Computed values

Compound  Space group  Theory  Remark  Result
AgCd2GaSe2S2  Fmm2  DFT (PBEsol)  -  mean electron mass 0.08 electron masses
MnRh4  I4/m  DFT (PBEsol)  not the ground state  elastic constant C13 180.9 GPa; elastic constant C33 355.5 GPa; elastic constant C44 183.6 GPa; largest spin moment on one atom 2.966 μB; Poisson's ratio (Hill average) 0.257; longitudinal speed of sound in a polycrystal 6.093 km/s
NiCu2  I4/mmm  PET-OMat-S (machine-learned potential)  -  volume 11.4 Å³ per atom
GeSn8C  R3m  r2SCAN meta-GGA  -  volume 30.2 Å³ per atom